Calculated properties

Compound & Space group & System & Functional & Remark & ²⁷Al C$_Q$ [MHz] & Spin density integrated over the atom's Voronoi cell [electrons] \\
\hline
wurtzite AlN & P63mc & Si on Al's site next to interstitial N, charge +1, spin 1/2, about Cs symmetry, nucleus: Al with 4 N at 1.87 to 1.88 Å, 3.7 Å from the atom with the most spin, mean of 2 alike & PBEsol on HSE06 geometries & - & 2.40 & 0.001 \\
α-Al2O3 & R-3c & Ge on Al's site next to Mg on Al's site, charge -1, spin 1/2, about C3 symmetry, nucleus: Al with 6 O at 1.84 to 1.99 Å, 3.5 Å from the atom with the most spin, mean of 3 alike & PBEsol on HSE06 geometries & this charge is never the stable one & 2.19 & 0.003 \\